| Formula | System | Theory | Remark | Saddle-point energy with respect to the gaseous reactant [eV] |
|---|---|---|---|---|
| *RhCl3 → *RhCl2 + *Cl on Rh(111) predosed with silicon to 9.9 atoms nm⁻² | 1.01 nm² of surface per periodic cell | optB88-vdW//rev-vdW-DF2 | the same calculation in rev-vdW-DF2 missed its lab check on clean surfaces' barriers | -6.20 |